Simulation summary

Within hybrid DFT (HSE06), ZrCaNa2O4 in P1 is found to have a calculated least direct gap of 5.16 eV.

Within hybrid DFT (HSE06), Ruddlesden-Popper dibarium stannate in I4/mmm is found to have a calculated least direct gap of 4.81 eV, a density of 6.64 g/cm³ and an energy above competing phases of -31 meV/atom. Measurements on Ba2SnO4 (I4/mmm) find a density of 6.4 g/cm³ (nanostructure, experimental, nanocrystalline powder, hydrostatic in toluene).

Within hybrid DFT (HSE06), Ba(N3)2 in C2/m is found to have a calculated least direct gap of 4.64 eV, a density of 2.88 g/cm³ and an energy above competing phases of 118 meV/atom. Experimentally, Ba(N3)2 (P21/m) has a density of 3.22 g/cm³.

Within hybrid DFT (HSE06), thorium(IV) selenide in P2_1/m is found to have a calculated least direct gap of 2.92 eV.